{"compound": "NbSnS3Se", "space_group": "Cm", "system": "sheet, 1 layer", "method": "rVV10", "CBM depth below vacuum [eV]": 5.63}